Simulation summary

Ti-substituted 4H-SiC (P63mc, 2.78% of Si atoms replaced, dopant density 1.3×10²¹ cm⁻³), periodic array of neutral dopants, site beside 4 C (quasi-cubic), at the undoped r2SCAN lattice, site symmetry 3m
functional: r2SCAN
remark: not checked against measurements; another form is close in energy, and other methods may prefer it
mean nearest-neighbor distance of Ti: 2.002 Å
shortest nearest-neighbor distance of Ti: 1.995 Å
longest nearest-neighbor distance of Ti: 2.023 Å
displacement of Ti from the lattice site: 0.04 Å
mean nearest-neighbor distance of the replaced atom in the undoped host: 1.885 Å
mean linear lattice strain if the cell were freed: 0.244 %

bare anatase TiO2(101), surface Ti atom (bonded to 5 O, and to O of the adsorbate; 0.8 Å below the adsorbate-free surface's top heavy atom) beside intact adsorbed O3, coverage 0.86 per nm²
functional: PBEsol ΔSCF on r²SCAN+rVV10 geometries
remark: its calibration, in a metal, may not carry over; less sure for a transition metal in a compound
core-level Ti 2p3/2 binding energy (from the vacuum level of the adsorbate-free surface, calibrated to one measured line): 462.94 eV

a regular Ge-Ge bond with added 2 F near the interface of nitrided GeO2 on Ge(001), 1.1 Å into the Ge from interface 2
functional: r2SCAN
remark: one site in one model; shallow levels aren't counted
stable charge across the gap of Ge: 0.00 e

amorphous In-Ga-Zn oxide (In:Ga:Zn = 3:1:1), O atom (bonded to 3 In and 1 Zn; 3.09 Å from the defect) at an O vacancy holding one H (charge +1; as H on metal; the missing O was bonded to 3 In and 1 Zn; nearest metals In at 2.1 Å, In at 2.2 Å, Zn at 2.6 Å, In at 2.7 Å and Zn at 2.9 Å)
functional: r2SCAN
remark: not checked against measurements; a learned potential made the glass; without the cell's charged background, about 0.2 eV higher per unit of positive charge; with the core hole its sign may differ
initial-state O 1s binding-energy shift (relative to its element's mean in the defect-free film): 0.11 eV
initial-state O 1s binding-energy shift (relative to the same atom without the defect): -0.05 eV

a-InZnO (In:Zn = 5:1), Zn atom (bonded to 4 O at 1.91 to 2.05 Å), quenched sample no. 6, free of defects
functional: r²SCAN with semicore states
remark: such values missed their lab check; a learned potential made the glass
quadrupole coupling C_Q of ⁶⁷Zn: 25.4 MHz

Si(111), with one F on each top Si atom, etch step ClF(g) → Cl (on the site's own Si) + F (on the site's own Si), with the surface's Si-Si (the named bond) and Si-F parted, and Si-F formed (the first reaction of ClF near the Si-Si back bond of (*Si)3SiF), 1.15 nm² cell
functional: HSE06-D3(BJ)//r²SCAN+rVV10
remark: r2SCAN+rVV10 missed its lab check on barriers; another bond may react more easily
activation barrier (from the adsorbed state): 0.86 eV
transition-state energy (relative to the separated reactants): 0.77 eV
reverse barrier: 4.47 eV
overall barrier (largest rise from any state to a later one): 0.86 eV

the reaction Ru(C2H5)Cp(CO)2* → Ru(C2H4)Cp(CO)2* + H* on Ru(10-15) precovered with 4.1 C2H5 per nm², 1.69 nm² cell
functional: harmonic transition-state theory on r²SCAN+rVV10//rev-vdW-DF2
remark: the same calculation in rev-vdW-DF2 missed its lab check on clean surfaces' barriers; may be too fast, as any rise to the separated fragments isn't counted
log10 of the forward rate constant in s⁻¹ (200 °C): 1.8
log10 of the forward rate constant in s⁻¹ (300 °C): 3.8
log10 of the forward rate constant in s⁻¹ (400 °C): 5.2

alpha-Al₂O₃ (space group R3̄c, No. 167), aluminum-site lanthanum paired with the oxygen self-interstitial, charge +1, spin 1/2, about C1 symmetry, nucleus: O with 3 Al at 1.84 to 1.95 Å and 1 La at 2.52 Å, 3.34 Å from the atom with the most spin
functional: HSE06
net p spin on the atom (in its PAW sphere): 0.045 electrons

gaseous POCl, name: chlorooxophosphorus
functional: binary-encounter-Bethe (BEB) theory on G0W0 levels//ωB97X-D3(BJ)
remark: not checked against measurements
total electron-impact ionization cross section at 12 eV: 0.0604 Å²
total electron-impact ionization cross section at 15 eV: 0.774 Å²
total electron-impact ionization cross section at 20 eV: 2.54 Å²
total electron-impact ionization cross section at 30 eV: 5.08 Å²
total electron-impact ionization cross section at 50 eV: 7.24 Å²
total electron-impact ionization cross section at 70 eV: 7.74 Å²

ordered Ga₀.₅Al₀.₅Sb (space group P4̄m2, No. 115), gallium-site magnesium, ordered alloy
functional: r²SCAN+rVV10 with HSE06 band edges
remark: this method missed its lab check
highest stable charge: 0.00 e
lowest stable charge: -1 e

HF₂⁻ attack on Si(SiH₃)₃–Cl (molecular model of silicon after a halogen etch) in water with rupture of the Si–Cl bond, associative pathway, 3 additional explicit waters, etchant concentration 1 mol/L
functional: DLPNO-CCSD(T)/CBS//B3LYP-D4 plus ωB97M-V/SMD solvation
remark: this method missed its lab check; the change with temperature is unreliable
log10 of the Eyring rate per bond in s⁻¹ (80 °C, 1 mol/L of etchant): 7.8

Cl-covered monoclinic HfO₂(1̄11), 9.2 Cl atoms/nm², ligand transfer Cl* + H(Me2amd) → Me2amd* + HCl (Me2amd = N,N'-dimethylacetamidinate), which hands Me2amd to a top Hf atom (originally bonded to 4 O and 3 Cl), surface area of 1.31 nm² per cell
functional: r²SCAN+rVV10
remark: this method missed its lab check on barriers; a far lower form of the product probably exists; a lower path may exist; a surface atom is also pulled from its site; includes the strain of a crowded layer; the saddle may be that of another motion
reverse barrier (from the adsorbed products): 0.30 eV

the aqueous cleavage of the In-P bond of In(OH)2(H2O)-PH2 (a cluster model of InP) by HF, no further explicit waters, etchant at 1 mol/L, a path on which the metal first binds the new group
functional: LC-ωPBE-D3(BJ)/SMD//B3LYP-D4
remark: this method missed its lab check; the change with temperature is unreliable; the metal has fewer neighbors than in many solids, so may react far more easily than its film; the metal may hold too few waters; ωB97M-V's barriers on metals are below measured ones
log10 of the Eyring rate per bond in s⁻¹ (80 °C, 1 mol/L of etchant): -0.9

MgO(111) with a bridging OH density of 13.1 nm⁻², band of the O-H stretch of weakly hydrogen-bonded OH bonded to Hf and three Mg (the lower in wavenumber of 2 such; one mode per cell) at the reacting site after the step O-H* + Hf(NMe2)4 → O-Hf(NMe2)3* + HNMe2, in-plane cell area of 0.9 nm²
functional: PBEsol
remark: not checked against measurements; the product may have lower forms
infrared intensity (per cell, field normal to the surface): 0.4 km/mol

amorphous Si₃N₄ with 4.3 NH₂/nm² and 4.3 NH/nm², band of the wag of NH2 bonded to Si (one mode per cell) at the reacting site before the step N-H* + HfCl4 → N-HfCl3* + HCl, in-plane cell area of 1.2 nm²
functional: rev-vdW-DF2
remark: not checked against measurements; one small patch, and a learned potential made the glass
infrared intensity (per cell, field normal to the surface): 30 km/mol

single-atom F adsorbate on the Pt(111) facet
functional: rev-vdW-DF2
zero-point energy change on adsorption: 0.04 eV
net Bader charge on the adsorbate: -0.55 e
work function change on adsorption (one adsorbate per 1.29 nm²): 0.33 eV
highest harmonic wavenumber of the adsorbate: 479 cm-1

amorphous In-Ga-Zn-O (In:Ga:Zn = 1:2:1), Zn atom (bonded to 5 O; to 4 O without the defect; 2.63 Å from the defect) at interstitial H (charge +1; as a hydroxyl; nearest metals Ga at 2.4 Å, Ga at 2.4 Å, Zn at 2.6 Å, Zn at 2.7 Å and In at 2.8 Å)
functional: r2SCAN
remark: such values missed their lab check; a learned potential made the glass
quadrupole coupling C_Q of ⁶⁷Zn: -35.4 MHz
field-gradient asymmetry η: 0.16

gaseous MoCp(CO)2, name: dicarbonyl(cyclopentadienyl)molybdenum
functional: binary-encounter-Bethe (BEB) theory on G0W0 levels//ωB97X-D3(BJ)
remark: not checked against measurements
total electron-impact ionization cross section at 8 eV: 0.346 Å²
total electron-impact ionization cross section at 10 eV: 1.48 Å²
total electron-impact ionization cross section at 12 eV: 2.98 Å²
total electron-impact ionization cross section at 15 eV: 5.35 Å²
total electron-impact ionization cross section at 20 eV: 10.4 Å²
total electron-impact ionization cross section at 30 eV: 17.6 Å²

Si₂Cl₆/hydroxylated β-Ga₂O₃(010) with terminal and bridging OH coverages of 5.8 and 5.8 nm⁻² respectively, coverage 0.73 × 10¹⁴ cm⁻², molecular state
functional: r²SCAN+rVV10
remark: partly dissociated, with a bond stretched by over 18%; at best metastable, as a reacted form is lower in r2SCAN+rVV10; a bond of the surface opens
deformation energy of the surface: 2.90 eV
deformation energy of the adsorbate: 3.35 eV
interaction energy of the deformed adsorbate and surface: -7.50 eV
nonlocal dispersion term of the adsorption energy: -0.55 eV

metal–ferroelectric–metal stack (P4mm PbZr₀.₅Ti₀.₅O₃ (001) film, CoAl (001) electrodes with Co termination, short-circuited), 16 cation planes thick, ending in (Zr,Ti)O2 below and PbO above, ordered alloy, CsCl-type CoAl strained to fit the film, abrupt single-domain model
functional: PBEsol on r²SCAN+rVV10 geometries
remark: not checked against measurements; an energy is sensitive to spin
energy difference between the polarities (polarized up minus down): 0.12 J/m²

GaAs(110) with 1 ML OH atop surface Ga and 1 ML H atop surface As (one per site), band of the Si-O stretch of O bonded to Ga and Si (mixed with the Ga-O stretch of O bonded to Ga and Si; one mode per cell) at the reacting site after the step O-H* + SiMe3(NMe2) → O-SiMe3* + HNMe2, in-plane cell area of 1.4 nm²
functional: PBEsol
remark: the product may have lower forms
mean length of the stretching bonds: 1.654 Å

amorphous SiO2 with 4.1 OH per nm², band of the Si-O stretch of OH bonded to Si (the higher in wavenumber of 2 such; one mode per cell) at the reacting site before the step O-H* + O-HfCl3* → (O)2HfCl2* + HCl (earlier: HfCl4 binds at O-H and loses Cl as HCl), 1.5 nm² cell
functional: r²SCAN+rVV10
remark: one small patch, and a learned potential made the glass
mean length of the stretching bonds: 1.590 Å
Cartesian force constant between the bond's two atoms (along the bond): 32.8 eV/Å²
share of the named motion in the band: 70 %

free-standing 2H-MoTe₂ ML with Mn at one Mo site and an H atom adsorbed beside it
functional: HSE06
remark: the same atoms are lower as another defect; not checked against measurements
binding energy (positive if they attract) (between neutral defects): 1.13 eV

a-GaZnO (Ga:Zn = 1:1), Ga atom (bonded to 4 O at 1.79 to 1.96 Å), quenched sample no. 3, free of defects
functional: LAK on r²SCAN geometries
remark: such values missed their lab check; a learned potential made the glass
quadrupole coupling C_Q of ⁷¹Ga: 23.0 MHz

luzonite Ga3AlAs4 (space group P-43m), W on Ga's site, an ordered alloy
functional: DD-RSH-CAM
distance from the W atom to its nearest neighbour, As (charge +1): 2.46 Å
displacement of the W atom from the lattice site (charge +1): 0.01 Å
distance from the W atom to its nearest neighbour, As (charge 0): 2.44 Å
displacement of the W atom from the lattice site (charge 0): 0.01 Å
distance from the W atom to its nearest neighbour, As (charge -1): 2.43 Å
displacement of the W atom from the lattice site (charge -1): 0.02 Å

single W adatom on Al(111) with Ag in a quarter of its top layer
functional: RPBE
remark: the same calculation in r2SCAN+rVV10 missed its lab check on metal adatoms; the adatom is metastable, as it's lower once it enters or rearranges the surface; functionals disagree on its spin; the added element's arrangement is assumed
adsorption energy from the free atom (negative if bound): -3.164 eV

amorphous Ga-Zn oxide (Ga:Zn = 1:2), Zn atom (bonded to 4 O; 3.07 Å from the defect) at an O vacancy holding one H (charge +1; as H on metal; the missing O was bonded to 4 Zn; nearest metals Zn at 1.7 Å, Zn at 2.0 Å, Zn at 2.2 Å, Zn at 2.7 Å and Zn at 3.2 Å)
functional: LAK on r²SCAN geometries
remark: such values missed their lab check; a learned potential made the glass
quadrupole coupling C_Q of ⁶⁷Zn: 34.8 MHz

bixbyite In2O3 (space group Ia-3), Zn on In's site, on the In site with 6 O neighbours at a mean 2.19 Å, net spin 2 μB at charge +1 and 1 μB at charge 0
functional: DD-r²SCAN
remark: the same atoms are lower as another defect; such values missed their lab check
relaxation energy (charge +1, from the geometry of charge 0): 0.87 eV
Huang Rhys factor (charge +1, from the geometry of charge 0): 28
effective phonon energy (charge +1, along the +1/0 configuration coordinate): 26 meV
relaxation energy (charge 0, from the geometry of charge +1): 1.26 eV
Huang Rhys factor (charge 0, from the geometry of charge +1): 38
effective phonon energy (charge 0, along the +1/0 configuration coordinate): 30 meV

bare Cu(100) surface, C atom (in CH3In; bonded to 3 H and In) of reacted InMe3 (split into CH3In (on Cu) and 2 × CH3 (on Cu)), areal coverage of 0.99 per square nanometer
functional: RPBE ΔSCF on r²SCAN+rVV10 geometries
remark: not checked against measurements; other products may be lower; a charge-transfer final state, so the main line may lie higher
core-level C 1s binding-energy shift (relative to C bonded to 3 H and In in gaseous InMe3, after adding the adsorbate-free surface's work function): -1.04 eV

chd adsorbed on Al/Ru-terminated RuAl(110), chd: 1,3-cyclohexadiene
functional: RPBE//rev-vdW-DF2
remark: the same calculation in rev-vdW-DF2 missed its lab check
adsorption energy (negative if bound): -0.72 eV
formation energy (against CH4(g) and H2(g)): 6.54 eV

gas–solid reaction Ir(CH₂CHCH₂)₃(g) + 3/2 CH₃OH(g) → Ir(s) + 3 CH₃CHCH₂(g) + 3/2 HCHO(g), written per Ir(CH₂CHCH₂)₃ molecule
functional: ωB97M(2) with measured sublimation enthalpies
remark: the same calculation in ωB97M-V missed its lab check
reaction enthalpy at 298 K: 0.24 eV

the gas-phase protolysis RuOF4 + HI → RuOF3I + HF
functional: PW6B95-D3(BJ)//ωB97X-D3(BJ)
remark: the same calculation in ωB97M-V missed its lab check on transition metals' reaction enthalpies
reaction enthalpy at 298 K: -84.9 kJ/mol